Computed values

Within r2SCAN meta-GGA, CuMg14Y (Amm2) is found to have an atomic volume of 22 A^3/atom.
Within r2SCAN meta-GGA, RuTiSrP2 (I-4m2) is found to have an atomic volume of 19 A^3/atom.
Within r2SCAN meta-GGA, CuMgSrSi2 (I-4m2) is found to have an atomic volume of 20 A^3/atom.
titanyl fluoride (P4/mmm) was studied in r2SCAN meta-GGA, where its atomic volume equals 14 A^3/atom.
Ni5SbP (P4/mmm) was studied in r2SCAN meta-GGA, where its atomic volume equals 12 A^3/atom.
SnSrOSe (Pnma) was studied in r2SCAN+rVV10, where its atomic volume equals 24 A^3/atom.
Bi2Au (Fm-3m) was studied in r2SCAN+rVV10, where its atomic volume equals 28 A^3/atom.
Within r2SCAN meta-GGA, Hf4Fe3Rh (Pmmm) is found to have an atomic volume of 16 A^3/atom.
Within r2SCAN+U+rVV10, TiIn2F6 (C2/m) is found to have an atomic volume of 17 A^3/atom.
In2Ta3TiC2 (P3m1) was studied in r2SCAN meta-GGA, where its atomic volume equals 15 A^3/atom.
Within r2SCAN meta-GGA, TiRuSb (Pnma) is found to have an atomic volume of 18 A^3/atom.
Within r2SCAN meta-GGA, Al5CuFe4 (P4/mmm) is found to have an atomic volume of 12 A^3/atom.